Calculated properties

Cu4 Zn1 Zr1 [F-43m, cubic], neutral zinc vacancy, 24-atom supercell
functional: r2SCAN+D3(BJ)-ATM
density of states within about 0.4 eV of the Fermi level: 0.457 states/eV per atom

Hg2 Mg1 Te5 Zn2 [Cm, monoclinic], neutral zinc vacancy (site 2 of 2), 30-atom supercell
functional: GGA-PBEsol
calculated widest gap near the Fermi level: 0.278 eV
calculated gap between filled and empty levels: 0.000 eV

GeS2 [I-42d], In substituting for Ge, 1 in 16
functional: MS-PBEl
calculated widest gap near the Fermi level: 2.892 eV
calculated gap between filled and empty levels: 0.000 eV
measured: undoped GeS2 (amorphous): optical gap = 3.07 eV

Cr2 Mn1 O8 [P-3, trigonal], sheet, 2-layer slab
functional: r2SCAN+rVV10
electron affinity: 7.16 eV